When a neutral arsenic antisite on the sulfur site (site 4 of 4) in CuPbAsS3 in Pmn2_1 (24-atom host supercell) is calculated with DFT (r2SCAN), the total spin moment ms of the cell is 0.927 μ_B and the maximum local spin moment is 0.209 μ_B.
We ran HISS on MnFeAs (10-10) in P-62m (10.7-Å-thick slab) (remark: doubtful: it includes the strain energy of another functional's geometry) and found that its surface energy per unit area is 0.49 J/m2.
When a neutral sulfur monovacancy in spinel HgIn2S4 (pure-element reservoirs, 28-atom supercell) is calculated with hybrid DFT (HSE06), the formation enthalpy is 1.56 eV.
When the (001) surface of Mg5In2Sn2 in C2/m (18.5 Å film) is calculated with hybrid DFT (HSE06), the DOS within ~0.2 eV of EF is 0.317 states/eV per atom.
When Se substituting for S (next to 3 Cu and 1 Ge) in Cu2GeS3 in Imm2 (1 in 15) is calculated with hybrid DFT (HSE06), the DOS within ~0.4 eV of EF is 0.015 states/eV per atom.
We ran DFT (r2SCAN) on Rb2ZnAsH in P2_1/m and found that its E_form is -0.46 eV atom⁻¹.
We ran r2SCAN+D3(BJ) on an ultrathin sheet of PbZnTe2 in R3m (layer number N = 1) and found that its cleavage energy Ecl is 0.26 J/m2.
When cobalt-site palladium (site 4 of 7) in Co7NiCu4 in P3m1 (4.76% Pd-doped) is calculated with MGGAC, the DOS within ~0.4 eV of EF is 0.665 states/eV per atom, the DOS spin polarization near EF is -53.64 %, the total spin moment ms of the cell is 36.73 μ_B and the maximum local spin moment is 1.925 μ_B.